Simulation summary

crystal	space group	system	method	remark	result
rhombohedral Mg<sub>3</sub>ScGaO<sub>6</sub>	R3m	+2.25% shear strain between [1-100] and [0001]	DFT (PBEsol)	-	m<sub>e</sub>* 0.47 m₀
CoNi4Si10	I4/m	at 2.5 GPa	SCAN	-	mean density of states in a window of roughly ±0.4 eV centred on E<sub>F</sub> 0.197 states/eV per atom
orthorhombic TiSi<sub>3</sub>O<sub>8</sub>	Cmmm	-	DFT (PBEsol)	-	lowest optical phonon frequency at Γ (imaginary shown as negative) 141.7 cm⁻¹; mean high-frequency relative permittivity 4.578
Ag2GaAlS4	I-4	+2.4% biaxial strain in the (001) plane	DFT (PBEsol)	-	V/N 21.0 Å³ per atom
trigonal TaMoCN	P3m1	-	optB88-vdW	-	V/N 10.8 Å³ per atom
Cs3Mn2CrF12	Amm2	-	DFT (r2SCAN)	-	net spin moment 0.61 Bohr magnetons per atom
hexagonal Co<sub>2</sub>IrNiAs<sub>2</sub>	P-62m	-	PET-OMat-S (machine-learned potential)	without LO-TO splitting	ω<sub>max</sub>(Γ) 295 cm⁻¹
tetragonal LaScNb<sub>2</sub>O<sub>8</sub>	I-4	-1.5% uniaxial strain along [001]	MACE-MPA-0 (machine-learned potential)	-	E<sub>strained</sub> − E<sub>unstrained</sub> 1.162 meV per atom; uniaxial stress (+ tensile, − compressive) -1.886 GPa
Sr3Mn2O5F2	I4/mmm	-	PBE+U	-	lattice constant a 3.843 Å; unit-cell edge length c 22.47 Å
ScTaO4	Pnc2	-1.6% uniaxial strain along [001]	HSE06+D3(BJ)	-	theoretical band gap 5.23 eV
trigonal Mg<sub>8</sub>S<sub>5</sub>Se<sub>3</sub>	P3m1	-	vdW-DF-cx	doubtful: it includes the strain energy of another functional's geometry	enthalpy of formation -1.45 eV atom⁻¹
rhombohedral GeSb<sub>2</sub>Se<sub>4</sub>	R-3m	+0.75% biaxial strain in the (0001) plane	DFT (PBEsol)	doubtful	mean density of states in a window of roughly ±0.2 eV centred on E<sub>F</sub> 0.334 states/eV per atom
monoclinic PdNi<sub>3</sub>Si<sub>4</sub>	Pm	-	PET-OMat-S (machine-learned potential)	-	Voigt–Reuss–Hill shear modulus 61.44 GPa; polycrystalline Young's modulus (Hill) 163.2 GPa; Poisson's ratio (Hill) 0.328; longitudinal sound velocity v<sub>l</sub> (polycrystalline) 6.136 km s⁻¹; transverse elastic wave velocity in the polycrystal 3.106 km s⁻¹; θ<sub>D</sub> from elastic constants 442.3 K
Ru2CTe	Pmn21	+1.6% biaxial strain in the (001) plane	PET-OMAD-S (machine-learned potential)	-	V/N 15.3 Å³ per atom
trigonal Ru<sub>2</sub>NiAl<sub>3</sub>	P-3m1	-	WC	-	mean density of states in a window of roughly ±0.2 eV centred on E<sub>F</sub> 0.239 states/eV per atom
Sc5GaN6	P-6m2	-	DFT (r2SCAN)	-	V/N 13.0 Å³ per atom